Simulation summary

At the r2SCAN+rVV10 level, RuCpEt(CO)2 adsorbed on Ru(0001), with a quarter layer of O in hcp hollows (2×2) (coverage 0.99 per nm², intact) (remark: at best metastable, as a reacted form is lower in r2SCAN+rVV10) shows a shortest adsorbate–surface C–Ru distance of 2.17 Å, a shortest adsorbate–surface O–Ru distance of 2.15 Å, a largest-magnitude change in Ru-C bond length on adsorption (signed) of 0.137 Å, a largest-magnitude change in C-O bond length on adsorption (signed) of 0.087 Å and a largest-magnitude change in C-C bond length on adsorption (signed) of -0.024 Å.